Calculations on the reaction SiCl3I* → SiCl3* + I* on Si/Ti-terminated Ti5Si3(0001) with rev-vdW-DF2 (remark: the program warned about an electronic state; it probably has a faster way to split) yield a Si-I distance in the transition state (breaking bond) of 3.48 Å, a magnitude of the transition state's imaginary frequency (rigid slab) of 44 cm-1, a net Bader charge on the adsorbate in the transition state of -1.32 e and a zero-point correction to the forward barrier of -0.01 eV.